DFT (LDA) predicts that Pb substituting for Li in LiZnP in F-43m (1 in 16) has a substitution energy of 5.03 eV.
PBEsol+U predicts that manganese monosulfide in R-3m has a calculated widest gap near the Fermi level of 1.898 eV and a calculated gap between filled and empty levels of 1.898 eV.